DFT results

1. Ho2SiI2 [R-3m]: r2SCAN+D4 volume 32.1 Å³ per atom
2. Ti3GeO8 [C222, no. 21]: derived from HSE06, and from the study of self-trapping (r2SCAN, with the carrier's self-interaction removed), with any spin-orbit correction computed band gap, with any spin-orbit shift, less the depth of the self-trapped hole's level 2.39 eV
3. SnHgTl2Te4 [I-42m, no. 121]: G0W0 from r2SCAN (with r2SCAN's spin-orbit coupling added) computed least direct gap by G0W0 with spin-orbit coupling 0.89 eV, computed excess of the least direct gap over the band gap by G0W0 with spin-orbit coupling 0.34 eV
4. BaGeTeO6 [P312, no. 149]: r2SCAN electronic permittivity 3.24, lowest optical vibration at Γ 93 cm⁻¹, highest vibration at Γ, with the longitudinal shift 734 cm⁻¹
5. CoNbGe [Pnma, no. 62], neutral niobium vacancy (V(Nb)): r2SCAN change of the net moment by a vacancy 0.54 μB
6. CdSb2O6 [P42/mnm, no. 136], (201) surface plane: r2SCAN surface energy 1.16 J/m²
7. ThRu2B2 [Fddd]: r2SCAN density 10.19 g/cm³, energy above competing phases -51 meV/atom, cohesive energy 6.82 eV/atom, states at Fermi level 0.28 per eV per atom
8. Tb4Se3 [R-3m, no. 166]: r2SCAN+rVV10 (remark: 4f moments left out) magnetic moment 0.00 μB per atom